| compound | case | theory | remark | ¹⁷O quadrupolar coupling constant C_Q [MHz] |
|---|---|---|---|---|
| InGaZnO4 (amorphous, quench rate = 3 K/ps) | O atom (bonded to 1 In and 2 Ga at 1.84 to 2.20 Å), defect-free, quenched sample 2 | LAK on r²SCAN geometries | such values missed their lab check; a learned potential made the glass | 4.34 |